1. amorphous InGaZnO4, O atom (bonded to 1 In, 2 Ga and 1 Zn; to 1 In, 1 Ga and 1 Zn without the defect; 2.81 Å from the defect) at interstitial H (charge -1; as a hydroxyl; nearest metals Zn at 2.3 Å, Ga at 2.3 Å, Ga at 2.5 Å, Ga at 2.6 Å and Zn at 2.9 Å): r2SCAN (remark: such values missed their lab check; a learned potential made the glass; it may ionize in a larger cell; metals trap two of the electrons, and in HSE06 such forms are almost never as stable as charge +1) ¹⁷O quadrupolar coupling constant C_Q -2.06 MHz, EFG asymmetry parameter η 0.49